Calculations on the W_i defect in 4H-silicon carbide (space group #186) (N↑ − N↓ equivalent to 1 μB at q = +1 and 0 μB at q = 0) with HSE06 (remark: such energies were too low in their lab check) yield a vertical emission energy for radiative electron capture at charge state +1 of 0.77 eV, a vertical photoionisation energy for electron release from charge state 0 of 1.61 eV, a vertical optical emission energy, defect to valence band, charge 0 before capture of 1.53 eV and a vertical hole photoionization energy of the defect in charge state +1 of 2.37 eV.